| formula | symmetry | case | functional | atomic volume [Å^3/atom] |
|---|---|---|---|---|
| hexagonal HfTa2NbN4 | P-6m2 | +3.6% equibiaxial strain in (0001) | GGA-PBEsol | 11.2 |
| monoclinic Ga2Al2GeO8 | C2/m | - | GGA-PBEsol | 10.3 |
| monoclinic ordered Si0.5Ge0.5 | Cm | +1.6% equibiaxial strain in (001) | GGA-PBE | 22.7 |
| hexagonal CoBC | P-6m2 | - | GGA-PBE | 7.8 |